DFT results

* hydroxylated monoclinic ZrO2(-111), with 4.5 bridging OH per nm², reaction O-H* + SiCl4 → O-SiCl3* + HCl (first ligand exchange), 1.33 nm² cell: HSE06-D3(BJ)//r2SCAN+rVV10 (remark: not checked against measurements) reactant adsorption energy (negative if bound) -2.35 eV, energy change on going from the separated reactants to the separated products -1.39 eV, reaction energy ΔE, separated reactants → separated products, at the most favorable site found -1.45 eV
* otherwise H-covered 3C-SiC(001)-2×1, reaction C2H2(g) → C2H2* (addition to dangling bonds; one C atom bonds to each site) at the two atoms of one dimer (bare Si and bare Si), 1.52 nm² cell: RPBE//r2SCAN+rVV10 (remark: not checked against measurements; its electronic state is in doubt; one of the step's bonds has already formed) reactant adsorption energy (negative if bound) -0.52 eV
* H-Si(110) surface, reaction GeCl4(g) + H* → GeCl3* + HCl(g) (exchange with a surface group; the two bonds swap partners) at a surface Si atom, computational cell spanning 1.25 nm^2: RPBE//r2SCAN+rVV10 (remark: not checked against measurements) E_ads before reaction (negative = bound) 0.18 eV, final-state energy with the by-product desorbed, referenced to the isolated reactants 0.49 eV, reaction energy from isolated reactants to adsorbed products (before desorption) 0.53 eV, volatile by-product desorption energy -0.04 eV
* SiO2 (amorphous, OH surface density 4.1/nm²), etch step (*O)3SiF + CF4(g) → (*O)2SiF2 + *OCF3 (CF4 breaking the Si-O back bond), cleavage of the 1.63 Å bond of the Si initially coordinated by F at 1.56 Å and O at 1.61, 1.62 and 1.63 Å, cell area 1.45 nm²: HSE06-D3(BJ)//r2SCAN+rVV10 with a ωB97M-V cluster correction (remark: not checked against measurements; one patch of a glass that a learned potential made; one site of one small amorphous model; the surface is metastable, as it has a lower form) E_ads of the reactant (negative if bound) -0.52 eV, E_rxn (product minus isolated reactants) -1.63 eV